Calculated properties

At the MACE-MPA-0 (machine-learned potential) level, the (11-20) surface of PrAlH6 in R-3m (6.3 Å film) shows a surface energy of 0.37 J/m².